Ag₃Cu₂ intermetallic in R3̄m, #166, (101̄1) face, 12.0-Å-thick slab
functional: vdW-DF3-opt1
remark: doubtful: it includes the strain energy of another functional's geometry
surface energy: 1.2 J/m2

strontium nickel copper phosphide (Sr₂NiCuP₂) in P6̄m2, #187, (112̄0) face, 9.9-Å-thick slab
functional: rMS-RPBEl
remark: doubtful: it includes the strain energy of another functional's geometry
surface energy: 0.9 J/m2

Ga₅AlN₃Sb₃ in Cm, #8, (010) face, 16.7-Å-thick slab
functional: rev-vdW-DF2
remark: doubtful: it includes the strain energy of another functional's geometry
surface energy: 0.4 J/m2

K2NiF4-type Ca₂SiO₄ in I4/mmm, #139, (100) face, 5.3-Å-thick slab
functional: r2SCAN+D3(BJ)
surface energy: 1.7 J/m2

La2CrO6 in C2/c, (001) surface, 8.0 Å film
functional: DFT-PBEsol
surface energy: 0.6 J/m2

Pt₂Au intermetallic in P3̄m1, #164, (0001) face, 13.9-Å-thick slab
functional: PET-OMat-S (machine-learned potential)
surface energy: 1.3 J/m2

Mg₄La₂PtCu intermetallic in Amm2, #38, (010) face, 4.3-Å-thick slab
functional: DFT-PBEsol
surface energy: 1.0 J/m2

AgCu3 in P4/mmm, (110) surface, 3.8 Å film
functional: DFT-r2SCAN
surface energy: 1.4 J/m2

RuFeIr₃ intermetallic in C2/m, #12, (100) face, 9.7-Å-thick slab
functional: DFT-r2SCAN
remark: doubtful: it includes the strain energy of another functional's geometry
surface energy: 2.8 J/m2

SrMg2Zn2 in I4/mmm, (100) surface, 8.8 Å film
functional: HSEsol
remark: doubtful: it includes the strain energy of another functional's geometry
surface energy: 0.8 J/m2

D03 Fe₃Ge, (110) face, 8.0-Å-thick slab
functional: DFT-PBEsol
surface energy: 2.2 J/m2

SrZn₃ intermetallic in R3̄m, #166, (112̄0) face, 8.6-Å-thick slab
functional: DFT-r2SCAN
surface energy: 0.8 J/m2

In3Cu2Co2Sb3 in P3m1, (11-20) surface, 8.3 Å film
functional: DFT-r2SCAN
remark: doubtful: it includes the strain energy of another functional's geometry
surface energy: 0.9 J/m2

In₂Sn₅ intermetallic in Immm, #71, (100) face, 8.4-Å-thick slab
functional: WC
remark: doubtful: it includes the strain energy of another functional's geometry
surface energy: 0.5 J/m2

tungsten titanium carbide (WTiC₂) in P31m, #157, (101̄0) face, 14.8-Å-thick slab
functional: HISS
remark: doubtful: it includes the strain energy of another functional's geometry
surface energy: 1.6 J/m2

titanium telluride (TiTe₄) in P4/mcc, #124, (110) face, 9.1-Å-thick slab
functional: DFT-HSE06
remark: doubtful: it includes the strain energy of another functional's geometry
surface energy: 0.0 J/m2

barium magnesium germanide (BaMgGe) in P2₁3, #198, (110) face, 5.1-Å-thick slab
functional: SevenNet-l3i5 (machine-learned potential)
surface energy: 0.3 J/m2

RhAl3 in P63/mmc, (0001) surface, 7.7 Å film
functional: DFT-PBEsol
surface energy: 1.6 J/m2

magnesium lead selenide (MgPb₂Se₃) in P3̄m1, #164, (101̄0) face, 7.2-Å-thick slab
functional: SevenNet-l3i5 (machine-learned potential)
surface energy: 0.3 J/m2

Y₂PTe in R3̄m, #166, (112̄0) face, 6.1-Å-thick slab
functional: GAM
remark: doubtful: it includes the strain energy of another functional's geometry
surface energy: 1.0 J/m2

Zr₄NS in I4₁md, #109, (110) face, 8.4-Å-thick slab
functional: DFT-HSE06
remark: doubtful: it includes the strain energy of another functional's geometry
surface energy: 1.9 J/m2

Y₂ZnAl intermetallic in P4/mmm, #123, (110) face, 5.0-Å-thick slab
functional: DFT-PBEsol
surface energy: 1.2 J/m2

vanadium aluminum oxide (VAlO₃) in P2₁/m, #11, (100) face, 14.7-Å-thick slab
functional: vdW-DF2
remark: not the ground state; doubtful: it includes the strain energy of another functional's geometry
surface energy: 1.5 J/m2

Pt₂Cu intermetallic in Cmcm, #63, (001) face, 3.9-Å-thick slab
functional: DFT-r2SCAN
surface energy: 2.1 J/m2

Y₄RuNi₃ intermetallic in P4/mmm, #123, (110) face, 4.7-Å-thick slab
functional: PET-OMat-S (machine-learned potential)
surface energy: 1.0 J/m2

Co2AgCu in R-3m, (11-20) surface, 7.7 Å film
functional: DFT-PBEsol
surface energy: 1.6 J/m2

Pd4Cu3Sn2 in C2/m, (001) surface, 15.9 Å film
functional: SevenNet-l3i5 (machine-learned potential)
surface energy: 1.2 J/m2

Fe₅Ga intermetallic in Cmmm, #65, (100) face, 3.9-Å-thick slab
functional: DFT-HSE06
remark: doubtful: it includes the strain energy of another functional's geometry
surface energy: 1.9 J/m2

Ca₂MgPt₂ intermetallic in Immm, #71, (100) face, 8.6-Å-thick slab
functional: DFT-HSE06
remark: doubtful: it includes the strain energy of another functional's geometry
surface energy: 1.0 J/m2

Ir4CuGa3 in I4/mmm, (100) surface, 6.4 Å film
functional: DFT-PBEsol
surface energy: 1.9 J/m2

BaPd₂Ga intermetallic in R3̄m, #166, (112̄0) face, 13.1-Å-thick slab
functional: SOGGA
remark: doubtful: it includes the strain energy of another functional's geometry
surface energy: 1.0 J/m2

zirconium manganese aluminum silicide (Zr₃MnAl₃Si₂) in P6̄2m, #189, (101̄0) face, 17.0-Å-thick slab
functional: r2SCAN+rVV10
surface energy: 1.9 J/m2